Computed values

1. otherwise bare amorphous InGaZnO4 slab carrying 6.0 adsorbed HF per nm², reaction HF(g) → HF(surface, split or whole), 1.16 nm² surface cell: r²SCAN+rVV10 (remark: not checked against measurements; a rebuilt layer, which a real surface needn't reach; one patch of a glass that a learned potential made) average reaction energy from zero to this coverage -1.78 eV, mean energy change of the reaction on going from 3.4 nm⁻² to this coverage -1.57 eV
2. gaseous MoH2Cl3, name: trichlorodihydridomolybdenum: ωB97X-D3(BJ) r(Mo-H) (center to ligand) 1.633 Å, shortest distance from the central molybdenum atom to a ligand chlorine atom 2.226 Å, largest Mo–Cl separation between centre and ligand 2.259 Å, smallest chlorine–molybdenum–chlorine angle 114 °, largest angle subtended at Mo by two Cl atoms 120 °, smallest Cl–Mo–H bond angle 79 °
3. Cu(111) (clean surface), reaction [C6H5S]* + HfCp(NMe2)3 → NMe2* + [C6H5S]Hf(C5H5)(NMe2)2 (HfCp(NMe2)3 = (cyclopentadienyl)tris(dimethylamido)hafnium) at a full inhibitor layer of benzenethiol (bound by PhSH → C6H5S* + ½ H2; 5.4 per nm²), 1.48 nm² supercell: optB88-vdW//r²SCAN+rVV10 (remark: not checked against measurements; a surface atom is drawn up, over an unknown barrier; an inhibitor lifts off the surface, over an unknown barrier; from a constrained structure, not a true saddle) transition-state level, with the zero of energy at the separated reactants 0.55 eV, transition-state energy relative to the adsorbed state 1.44 eV
4. gas-phase reaction SiH2(NMe3) → SiH2 + NMe3: ωB97M(2)//PBE0-D3(BJ) (remark: not checked against measurements) bond dissociation enthalpy, ΔH_298 142.5 kJ mol⁻¹
5. third transition state in the aqueous cleavage of the Si-Si bond of SiH(OH)-Si on an edge of a ten-atom cage cut from silicon and capped with H, as on a (100) face (a cluster model of silicon) by F⁻, 3 further explicit waters, etchant at 1 mol/L, associative path; at this point: H transfer: ωB97M-V/SMD//B3LYP-D4 IAO atomic charge at the Si centre 1.29 e, IAO-derived partial atomic charge on the Si being displaced -0.20 e
6. amorphous indium gallium zinc oxide with an atomic ratio of In:Ga:Zn = 4:2:3, O atom (bonded to 3 In and 1 Ga at 1.84 to 2.56 Å), pristine structure from quench run 2: HSE06 on r²SCAN geometries (remark: such values missed their lab check; a learned potential made the glass) ¹⁷O C_Q -3.90 MHz
7. cerium-doped HfO2 in the polar Pca2_1 phase, Ce on 6.25% of cation sites, uniform switching with polar-spacer interchange, (111) film, ε_biax = -1%, one quasirandom Hf30Ce2O64 cell: r²SCAN (remark: not checked against measurements; another path to the same state is lower) polarization switching barrier 63.0 meV per formula unit
8. H-elimination step cyclo[CH2CH2CH2CH2CHCH]* → cyclo[CH2CH2CH2CHCHCH]* + H* on an Mo(111) slab: harmonic transition-state theory on optB88-vdW//rev-vdW-DF2 (remark: the same calculation in rev-vdW-DF2 missed its lab check on barriers) log10 k_f(200 °C) in s⁻¹ 10.8, log10 k_f(300 °C) in s⁻¹ 11.3, log10 k_f(400 °C) in s⁻¹ 11.6, log10 k_b (s⁻¹ per site, unit coverages) at 300 °C 7.1, log10 of the reactive sticking coefficient at 300 °C 0.0